IrRhGa8Al2 [I422] by DFT (PBEsol) → V/N 16 A^3/atom
K6Cd6OCl17 [C2] by DD-r2SCANH (remark: doubtful) → theoretical widest gap in the density of states around EF 4.465 eV
WMoGeSi3 [P4/mmm] by DFT (PBEsol) → DOS within ~0.4 eV of EF 0.157 states/eV per atom
Ti2TaMo3 [P3m1], (11-20)-oriented surface, 4.5 Å film by DFT (PBEsol) → DOS within ~0.2 eV of EF 1.727 states/eV per atom
LaZnAl [C2/m] by DFT (r2SCAN) → compression modulus 56 GPa
Co4W2Si3Ge [Amm2] by DFT-LDA → DOS within ~0.4 eV of EF 0.741 states/eV per atom, mixing enthalpy with respect to I4/mmm Co2WSi2 and I4/mmm Co2WGe2 2.498 meV per atom
Mg6Zn2Se5STe2 [Fmm2] by SevenNet-0 (machine-learned potential) → isotropic shear modulus μ (Hill approximation) 16.44 GPa, Hill-averaged Young's modulus 43.96 GPa, highest Γ-point phonon frequency of the simulation cell 309.9 cm⁻¹, mixing enthalpy with respect to Pmm2 Mg3ZnSe3Te and Pmm2 Mg3ZnS3Te -1.771 meV per atom, Poisson's ratio (Voigt–Reuss–Hill average) 0.337, longitudinal sound speed in the polycrystalline material 4.278 km s⁻¹
Mn3Ge [P6_3/mmc] by DFT (PBEsol) → lattice constant a 5.084 Å, unit-cell parameter c 4.107 Å, crystallographic density Dx 8.577 g/cm^3, average nearest-neighbour interatomic distance 2.478 Å, separation of the closest pair of atoms 2.457 Å; vs experiment: a = 5.36, c = 4.32 Å (hexagonal DO19)